Simulation summary

Calculations on the gas-phase ligand exchange Mo(CH2CHCH2)Cp(CO)2 + BH3 → MoHCp(CO)2 + BH2CH2CHCH2 with ωB97M-V//ωB97X-D3(BJ) (remark: not checked against measurements) yield a 298 K reaction enthalpy of 124.1 kJ/mol, a Gibbs free energy of reaction at 100 °C and 1 bar of 103.8 kJ/mol, a Gibbs free energy of reaction at 200 °C and 1 bar of 98.3 kJ/mol, a Gibbs free energy of reaction at 300 °C and 1 bar of 92.8 kJ/mol and a Gibbs free energy of reaction at 400 °C and 1 bar of 87.3 kJ/mol. With r2SCAN+rVV10, we obtain for a Cl atom (bonded to Al) of intact adsorbed AlMeCl2 on bare Ir(111) (coverage 0.98 per nm²) an interatomic distance between bonded Cl and Al atoms of 2.11 Å and a z coordinate relative to the highest non-hydrogen atom of the slab without adsorbate of 3.8 Å. Calculations on the ligand dissociation step (cyclo[CCHCHCHCHCH])Ru(CHD)(ad) → cyclo[CCHCHCHCHCH](ad) + Ru(CHD)(ad) on the (10-15) facet of Ru (chd: 1,3-cyclohexadiene) with RPBE//rev-vdW-DF2 yield an activation energy from the adsorbed reactant of 1.06 eV. With r2SCAN + Boltzmann transport, we obtain for body-centred cubic molybdenum (211) surface carrying one fluorine adatom per surface cell (slab cell with in-plane area A = 146 Å^2) (remark: this method missed its lab check) a complement of the specularity parameter, 1 - p (0 for specular scattering) of 0.468, a thickness-normalized surface resistivity contribution, Δρ·t per surface, thick film, current-direction average of 5.37 μΩ cm nm, a thickness-normalized surface resistivity contribution, Δρ·t per surface, thick film, [1-1-1] current direction of 4.54 μΩ cm nm, a thickness-normalized surface resistivity contribution, Δρ·t per surface, thick film, [01-1] current direction of 6.20 μΩ cm nm, an effective diffuse-scattering area per defect of 12.4 Å² and a Δ(ρd) at 1 defect/nm², relative to the clean surface of 1.42 μΩ cm nm.